With r²SCAN+U, we obtain for Fe11O16 [P-4m2] a mass density of 4.84 g/cm³, a ΔE vs. competing phases of 80 meV/atom and a DOS at the Fermi level of 0.09 per eV per atom.
With r2SCAN, we obtain for Ta26Ge [Im-3m] (no spin) a mass density of 16.35 g/cm³, a cohesive energy of 7.81 eV/atom and a DOS at the Fermi level of 1.182 per eV per atom.
Calculations on trigonal Sr2LuMn2FeO9 [P-3c1] with r²SCAN+U yield a mass density of 6.60 g/cm³ and a ΔE vs. competing phases of 33 meV/atom.
With r²SCAN+rVV10, we obtain for monoclinic HfFe3Ag2As4 [Pm] a mass density of 8.58 g/cm³, a ΔE vs. competing phases of 73 meV/atom, a cohesive energy of 4.25 eV/atom and a DOS at the Fermi level of 0.40 per eV per atom.
Calculations on rhombohedral FeCo2Al4 [R-3m] with r2SCAN yield a mass density of 5.15 g/cm³, a cohesive energy of 4.40 eV/atom and a DOS at the Fermi level of 0.488 per eV per atom.
Calculations on TaVGe2 [Pbam] with r2SCAN yield a mass density of 10.27 g/cm³, a ΔE vs. competing phases of 81 meV/atom, a cohesive energy of 5.37 eV/atom and a DOS at the Fermi level of 0.50 per eV per atom.
With r2SCAN, we obtain for rhombohedral CaSn2 [R-3m] a mass density of 4.88 g/cm³, a cohesive energy of 3.42 eV/atom and a DOS at the Fermi level of 0.169 per eV per atom.
Calculations on triclinic AuCrF7 [P-1] with r²SCAN+U+rVV10 yield a mass density of 5.48 g/cm³.